r²SCAN+rVV10 gives Ba3SnS5 (space group I4/mcm) a volume per atom of 28.3 A^3/atom.
r²SCAN+rVV10 gives Fr2KYCl6 (space group Fm-3m) a volume per atom of 34.3 A^3/atom.
r²SCAN gives CaSb3F15 (space group P2_12_12_1) a volume per atom of 16.4 A^3/atom.
r²SCAN predicts that Sr2Au4ZnIn3 (space group P-4m2) has a volume per atom of 24.3 A^3/atom.
r²SCAN gives La4ZrZn5 (space group P4/mmm) a volume per atom of 24.6 A^3/atom.
r²SCAN+rVV10 predicts that InAlSb2 (space group R3m) has a volume per atom of 31.8 A^3/atom.
r²SCAN predicts that Ti2Nb (space group I4/mmm) has a volume per atom of 17.7 A^3/atom.
r²SCAN predicts that Hf5CoRu4 (space group P4/mmm) has a volume per atom of 16.7 A^3/atom.
r²SCAN predicts that CoRh12Ir3 (space group P4/mmm) has a volume per atom of 13.7 A^3/atom.
r²SCAN+rVV10 gives CsTlThCl6 (space group P-31c) a volume per atom of 35.5 A^3/atom.
r²SCAN gives PbTmCuSe3 (space group Pnma) a volume per atom of 23.8 A^3/atom.
r²SCAN+rVV10 gives LiAcI4 (space group C2/m) a volume per atom of 41.9 A^3/atom.